Ga4PBiSb2 in R3m by PET-MAD-S 1.6 (machine-learned potential) => second-order elastic constant C44 29.06 GPa, ν (Hill average) 0.244, longitudinal wave velocity of the polycrystalline aggregate 4.013 km s⁻¹, isotropic aggregate VS 2.334 km s⁻¹, Debye temperature (elastic) 255.6 K